First-principles data

Calculations on the band of the scissor of NH2 bonded to Si (the lower in wavenumber of 2 such; one mode per cell) at the reacting site after the step N-H* + N-Hf(NH2)3* → (N)2Hf(NH2)2* + NH3 (earlier: HfCl4 binds at N-H and loses Cl as HCl, then NH3 replaces the grafted group's Cl with NH2, releasing HCl (three times)) on β-Si$_{3}$N$_{4}$(0001) with NH$_{2}$ and NH coverages of 6.0 and 6.0 nm⁻² (in-plane cell area of 1.5 nm²) with rev-vdW-DF2 (remark: such values missed their lab check in r2SCAN+rVV10; the product may have lower forms) yield a harmonic wavenumber of 1480 cm-1.